DFT results

Within r2SCAN+rVV10//rev-vdW-DF2, the reaction Ni(Cp)* + H* → Ni* + CpH* on Al/Ni-terminated NiAl(110) (remark: the same calculation in rev-vdW-DF2 missed its lab check; the saddle is only one stage's, and another may be higher; DFT didn't follow the whole path) is found to have a reaction barrier referenced to the separately adsorbed reactants of 2.86 eV.
The reaction HfI4 → HfI4* (between the inhibitors) at a full inhibitor layer of acetylacetone (enol) (bound by Hacac → C5H7O2* + ½ H2; 2.7 per nm²) on Cu (111), bare (1.48 nm² cell) was studied in rev-vdW-DF2//r2SCAN+rVV10 (remark: not checked against measurements; the inhibitors move aside, over an unknown barrier), where its ΔE, separated reactants → adsorbed products equals -2.96 eV.
Within r2SCAN + dilute-defect thermodynamics, a La_Al center in cubic Al2La in Fd-3m, No. 227 (remark: not checked against measurements) is found to have an effective defect formation energy E_f,eff from the local Arrhenius slope of concentration at 300 °C, stoichiometric compound of 2.10 eV, an E_f^eff (300 °C, 0.2 at.% excess Al) of 3.82 eV and an E_f^eff (300 °C, 0.2 at.% excess La) of 0.00 eV.
An S atom (in C4H4S; bonded to C, and to 2 Mo of the surface) of reacted thiophene (rearranged) on bare (110)-oriented molybdenum surface (coverage 0.89 per nm²) was studied in r2SCAN ΔSCF on r2SCAN+rVV10 geometries (remark: its lab check passed, but had no case like this; other products may be lower), where its S 2p3/2 binding energy (referenced to the Fermi level, calibrated to one measured line) equals 162.34 eV.